First-principles data

[r2SCAN+rVV10] Cl₂ adsorbed on H-terminated Ge(100)-(2×1) with one H per dimer atom, non-dissociative adsorption, θ = 0.78 nm⁻² (remark: at best metastable, as a reacted form is lower in r2SCAN+rVV10): shortest interfacial Cl-H bond, adsorbate Cl to substrate H = 1.96 angstrom, largest change in Cl–Cl bond distance upon adsorption = 0.092 angstrom